Calculated properties

Mg3SiO [C2/c] was studied in r2SCAN+rVV10, where its elastic shear modulus equals 41 GPa and its Young's modulus E equals 100 GPa.
the iron cobalt boride FeCo2B [Pnma] was studied in DFT (r2SCAN), where its compression modulus equals 233 GPa.
Rb5Ti4O6F9 [C2/m] was studied in DFT (r2SCAN), where its self-trapping energy E_ST for electrons equals 0.84 eV, its depth of the electron polaron state below the conduction band minimum equals 1.99 eV and its small electron polaron binding energy on a metal or metalloid site equals 0.84 eV.
Within DFT (r2SCAN), the cobalt nickel aluminum silicide Co3Ni2Al4Si2 [Immm] is found to have a compression modulus of 178 GPa.
Within r2SCAN+rVV10, the sodium zinc indium fluoride Na3Zn4InF12 [Pm] is found to have an elastic shear modulus of 30 GPa and a Young's modulus E of 80 GPa.
Within DFT (r2SCAN), a (111)-oriented surface of scandium rhodium antimonide ScRh2Sb [I4/mmm] is found to have a work function of 3.9 eV.
the hafnium zirconium germanide HfZr4Ge3 [I4/mcm] was studied in DFT (PBEsol), where its elastic shear modulus equals 59 GPa and its Young's modulus E equals 154 GPa.
Within r2SCAN+rVV10, Hf2CuPb intermetallic [P4/nmm] is found to have a magnetic moment per atom of 0.0 μ_B/atom.